Simulation summary

crystal	symmetry	case	functional	remark	result
trigonal CoScZn	P31m	neutral H in an interstitial position (H_i), 27-site supercell, all Δμ = 0 relative to the elemental phases	HSE	doubtful: it includes the strain energy of another functional's geometry	ΔE_f -0.58 eV
rhombohedral Hg2MgTe5Zn2(11-20)	R3m	film thickness 6.7 Å	r²SCAN	-	theoretical E_g 1.66 eV